DFT results

Within PBE+D3, substitutional Al on the Hg site (next to 4 I) in orthorhombic Cd2Hg2Cl3I5 (Pmm2) (1-in-4 replacement) (remark: doubtful) is found to have a cell spin magnetic moment of 0.162 μ_B and a maximum local spin moment of 0.074 μ_B.
A neutral Ga vacancy in zinc-blende GaSb (F-43m) (32-atom cell) was studied in HSEsol, where its cell spin magnetic moment equals 3 μ_B and its maximum local spin moment equals 0.201 μ_B.
Within LDA, the neutral Cr vacancy in O3-type sodium chromium disulfide (supercell size: 28 atoms) is found to have a cell spin magnetic moment of 15 μ_B and a maximum local spin moment of 2.565 μ_B.
The neutral Se vacancy in monoclinic ordered MnSe0.5Te0.5 (Cm) (supercell size: 32 atoms) was studied in r2SCAN+rVV10, where its cell spin magnetic moment equals 0.000 μ_B and its maximum local spin moment equals 4.403 μ_B.
A neutral Al interstitial in monoclinic ordered Ga0.5Al0.5N (Cm) (supercell size: 36 atoms) was studied in LDA, where its cell spin magnetic moment equals 0.997 μ_B and its maximum local spin moment equals 0.443 μ_B.
N substituting for O (site 1 of 2) in In2O3 (Pbcn) (1 in 24) was studied in LDA, where its cell spin magnetic moment equals 1 μ_B and its maximum local spin moment equals 0.546 μ_B.
Within PBE, Sn substituting for In in InF3 (R-3c) (1 in 8) (remark: doubtful) is found to have a cell spin magnetic moment of 0.407 μ_B and a maximum local spin moment of 0.140 μ_B.
Substitutional Fe on the Ga site (site 2 of 2) in epsilon-gallium selenide (1-in-16 replacement) was studied in LDA (remark: doubtful: the moment doesn't fit the electron count, so bands are partly filled on this k-mesh), where its cell spin magnetic moment equals 3.818 μ_B and its maximum local spin moment equals 3.418 μ_B.
Within PBE, substitutional Al on the Si site (6-fold site) in gamma-silicon nitride (1-in-12 replacement) (remark: doubtful: the moment doesn't fit the electron count, so bands are partly filled on this k-mesh) is found to have a cell spin magnetic moment of 0.505 μ_B and a maximum local spin moment of 0.062 μ_B.
Within PBEsol, the neutral Al vacancy (site 1 of 2) in orthorhombic GaAl2N3 (Cmc2_1) (supercell size: 48 atoms) is found to have a cell spin magnetic moment of 3 μ_B and a maximum local spin moment of 0.445 μ_B.
Within LDA+U, the neutral Ba vacancy in scheelite-type barium tungstate (supercell size: 24 atoms) (remark: doubtful: the moment doesn't fit the electron count, so bands are partly filled on this k-mesh) is found to have a cell spin magnetic moment of 0.793 μ_B and a maximum local spin moment of 0.079 μ_B.
Substitutional Se on the I site in trigonal Sr2H3I (P-3m1) (1-in-4 replacement) was studied in PBE+D3 (remark: doubtful: the run may have ended in a false, metastable or unconverged electronic or spin state), where its cell spin magnetic moment equals 0.000 μ_B and its maximum local spin moment equals 0.000 μ_B.
Substitutional Ag on the Be site (site 1 of 3) in rhombohedral Be3ZnTe4 (R3m) (1-in-12 replacement) was studied in PBE0 (remark: doubtful), where its cell spin magnetic moment equals 0.000 μ_B and its maximum local spin moment equals 0.000 μ_B.
Within PBE0, substitutional In on the Si site in rhombohedral HfSiC2 (R3m) (with 14.3% indium) (remark: doubtful) is found to have a cell spin magnetic moment of 0.248 μ_B and a maximum local spin moment of 0.013 μ_B.
Within r2SCAN, neutral Te on the Ag site in tetragonal KAgTe (P4/nmm) (supercell size: 24 atoms) (remark: doubtful) is found to have a cell spin magnetic moment of 0.333 μ_B and a maximum local spin moment of 0.070 μ_B.
P substituting for C in 3C-SiC (F-43m) (1 in 27) was studied in HSE06 (remark: doubtful), where its cell spin magnetic moment equals 0.250 μ_B and its maximum local spin moment equals 0.004 μ_B.
Within PBE, substitutional Al on the Zn site (site 1 of 4) in monoclinic MnZn4Se5 (Cm) (1-in-12 replacement) (remark: doubtful: the moment doesn't fit the electron count, so bands are partly filled on this k-mesh) is found to have a cell spin magnetic moment of 14.12 μ_B and a maximum local spin moment of 4.025 μ_B.
Within PBEsol, substitutional Mg on the Al site (next to 3 As and 1 P) in trigonal Ga3Al3P2As4 (P3m1) (with 8.33% magnesium) (remark: doubtful: the moment doesn't fit the electron count, so bands are partly filled on this k-mesh) is found to have a cell spin magnetic moment of 0.540 μ_B and a maximum local spin moment of 0.054 μ_B.
Within PBE, substitutional vanadium on the Ti site in orthorhombic ordered Zr0.5Ti0.5S2 (Pmmn) (1-in-4 replacement) is found to have a cell spin magnetic moment of 1 μ_B and a maximum local spin moment of 0.860 μ_B.
Within revTPSS, W substituting for P in Li2TaPO6 (R3) (1 in 4) (remark: doubtful) is found to have a cell spin magnetic moment of 0.333 μ_B and a maximum local spin moment of 0.181 μ_B.
A neutral In vacancy in MgInAlO4 (Imma) (28-atom cell) was studied in r2SCAN, where its cell spin magnetic moment equals 3 μ_B and its maximum local spin moment equals 0.446 μ_B.
Substitutional Sb on the Si site in monoclinic SiGe2N4 (P2_1/m) (1-in-4 replacement) was studied in HSE03 (remark: doubtful), where its cell spin magnetic moment equals 0.000 μ_B and its maximum local spin moment equals 0.000 μ_B.
Substitutional Se on the I site (site 2 of 2) in beta-bismuth monoiodide (1-in-12 replacement) was studied in r2SCAN+D3(BJ)-ATM (remark: doubtful), where its cell spin magnetic moment equals 0.000 μ_B and its maximum local spin moment equals 0.000 μ_B.
Within PBE, substitutional Si on the Sb site in trigonal HgSb2O6 (P-31m) (1-in-6 replacement) is found to have a cell spin magnetic moment of 0.999 μ_B and a maximum local spin moment of 0.087 μ_B.
Within PBE, a neutral Ga vacancy in zinc-blende GaAs (F-43m) (54-atom cell) (remark: doubtful) is found to have a cell spin magnetic moment of 0.240 μ_B and a maximum local spin moment of 0.019 μ_B.
Within WC, P substituting for O (next to 3 Mg and 1 Zn) in MgZnO2 (P3m1) (1 in 18) is found to have a cell spin magnetic moment of 1 μ_B and a maximum local spin moment of 0.626 μ_B.
A neutral Ga vacancy (site 2 of 2) in YGa4AlN6 (Cm) (36-atom cell) was studied in PBE, where its cell spin magnetic moment equals 3 μ_B and its maximum local spin moment equals 0.503 μ_B.
Substitutional C on the N site (site 2 of 6) in triclinic Sc2YInAl2N6 (P1) (with 16.7% carbon) was studied in PBEsol (remark: doubtful: the moment doesn't fit the electron count, so bands are partly filled on this k-mesh), where its cell spin magnetic moment equals 0.600 μ_B and its maximum local spin moment equals 0.158 μ_B.
Substitutional In on the Sn site in trigonal TiSn2Se6 (P-3m1) (with 12.5% indium) was studied in r2SCAN+D3(BJ) (remark: doubtful: the moment doesn't fit the electron count, so bands are partly filled on this k-mesh), where its cell spin magnetic moment equals 0.778 μ_B and its maximum local spin moment equals 0.100 μ_B.
Within PBE, substitutional B on the Si site in α-quartz silica (1-in-9 replacement) is found to have a cell spin magnetic moment of 1 μ_B and a maximum local spin moment of 0.219 μ_B.
Within TASK, a neutral Br interstitial in Sr2H2ClBr (P4mm) (24-atom cell) is found to have a cell spin magnetic moment of 1 μ_B and a maximum local spin moment of 0.185 μ_B.
Within PBE+D3(BJ), Ge substituting for In (site 2 of 2) in epsilon-InSe (P-6m2) (under +1.5% of biaxial strain in the (0001) plane, 1 in 16) (remark: doubtful: the moment doesn't fit the electron count, so bands are partly filled on this k-mesh) is found to have a cell spin magnetic moment of 0.770 μ_B and a maximum local spin moment of 0.074 μ_B.